First-principles data

With r2SCAN+rVV10, we obtain for Mg(OH)2·H2O [P1, triclinic] a mean atomic volume of 7.9 Å3/atom.
With r2SCAN meta-GGA, we obtain for TiNi2Si2 [I4/mmm, tetragonal] (no spin) a K_0 of 180 GPa.
With r2SCAN+U, we obtain for Co4Mn11O24 [Pmn21, orthorhombic] a calculated band gap of 0.46 eV.
With r2SCAN meta-GGA, we obtain for Li3Cr2MoO6 [C2/m, monoclinic] a crystal density of 4.85 g/cm^3, a ΔE vs. competing phases of 60 meV/atom and an E_coh of 5.12 eV atom⁻¹.